First-principles data

Cu on Zn's site next to F on O's site in wurtzite ZnO (P63mc) (charge +1, spin 1/2, about Cs symmetry, nucleus: Zn with 4 O at 1.96 to 2.00 Å, 3.1 Å from the atom with the most spin, mean of 2 alike) was studied in r2SCAN on HSE06 geometries (remark: the isotropic part lacks core polarization), where its ⁶⁷Zn Fermi contact parameter a equals -2.69 MHz and its ⁶⁷Zn anisotropic hyperfine constant b (A∥ = a + 2b) equals -0.40 MHz.